formula  symmetry  system  functional  remark  result
Sn2Ge5Si  I-4  -  HSEsol  -  theoretical smallest direct gap 0.86 eV; theoretical electronic band gap Eg with SOC included 0.58 eV; ρ_calc 5.32 g/cm3; signed distance to the hull of all other phases (positive above) 35 meV per atom
Li2Ge2O5  Ccc2  -  r²SCAN  -  r2SCAN high-frequency relative permittivity 2.75
AlV2Se4  Fd-3m  -  r2SCAN+rVV10  -  ρ_calc 5.00 g/cm3; signed distance to the hull of all other phases (positive above) 36 meV per atom; crystal binding energy relative to isolated atoms 4.49 eV per atom; Fermi-level density of states 0.74 per eV per atom
FrScTe2  C2/c  -  r²SCAN  -  heat of formation -1.37 eV per atom
La2TaO5(OH)  P21  -  HSE  -  theoretical band gap Eg 5.87 eV
Ni2Cu2Zn3Ge  R-3m  (01-18) surface  r²SCAN  on (01−18), nearest to Ni  r2SCAN activation energy for H2 dissociation from the gas phase 0.08 eV
Ba8Bi3AsSe2  P21/m  neutral Se vacancy  r²SCAN  -  total magnetic moment difference (cell with one vacancy minus perfect cell) 0.00 Bohr magnetons
Sr15LaTi7IrO32  Pm  -  r2SCANh  -  theoretical electronic band gap Eg with SOC included 1.92 eV; ρ_calc 5.46 g/cm3; signed distance to the hull of all other phases (positive above) -2 meV per atom
SmAg2In  Fm-3m  -  r²SCAN  -  B0 83 GPa
ZnLi2F4  P4122  -  r²SCAN  -  ρ_calc 3.60 g/cm3; crystal binding energy relative to isolated atoms 4.08 eV per atom
CoSeS  P213  -  r²SCAN  -  modulus of rigidity 61 GPa; Young modulus 153 GPa
FeInTeO6  P321  -  HSE  -  theoretical band gap Eg 3.73 eV